DFT results

Q: What does PBEsol give for the band of the Si-O stretch of OH bonded to Si (mixed with the motion of the slab's own bonds; the higher in wavenumber of 2 such; 2 modes per cell) at the reacting site after the step O-SiMe3* + SiH2Cl2 → O-SiH2Cl* + SiMe3Cl (earlier: SiMe3(NMe2) binds at O-H and loses NMe2 as HNMe2) on low-cristobalite SiO₂(101) (single-silanol coverage: 4.9 nm⁻²) (1.6 nm² cell) (remark: such values missed their lab check in r2SCAN+rVV10; the product may have lower forms)?
A: The intensity-weighted mean harmonic frequency is 942 cm⁻¹.